Calculated properties

* F/Al(110) at a coverage of 6.7 atoms/nm², recoil ejection of AlF from the surface, AlF with its shared ligands kicked outward normal to the surface, its Al bonded to 7 surface Al atoms and its F atoms making 1 bonds to surface Al, Al 3.85 Å under the uppermost atom, 0.90 nm², 0 K, one run at 4.446 eV recoil: r2SCAN molecular dynamics kinetic energy of the AlF along the normal (at 13.79 fs) 3.59 eV, kinetic energy of the AlF along the normal (at 26.03 fs) 2.35 eV, kinetic energy of the AlF along the normal (at 47 fs) 0.98 eV, kinetic energy of the AlF along the normal (at 79.69 fs) 0.25 eV, kinetic energy of the AlF along the normal (at 128.72 fs) 0.34 eV, kinetic energy of the AlF along the normal (at 171.22 fs) 0.27 eV